{"formula": "CaGeF6", "sg": "R-3", "case": "T/K = 300", "xc": "r2SCAN meta-GGA", "frequency at 50% cumulative lattice thermal conductivity [1/cm]": 43, "frequency at 90% cumulative lattice thermal conductivity [1/cm]": 343}